Calculated properties

FeNb$_2$S$_6$ (space group C2/m), ultrathin sheet, 1-layer by hybrid DFT (HSE06) (remark: doubtful: the cells may be in different spin or electronic states, so their differences needn't come from the stated change) => net magnetic moment μ 0.24 μB/atom
Y$_5$C (space group R-3m), neutral native C interstitial (C$_{\mathrm{i}}$), supercell size: 24 atoms, chemical potential limit: Y-rich by DFT (PBEsol) => defect formation enthalpy ΔH$_f$ 0.32 eV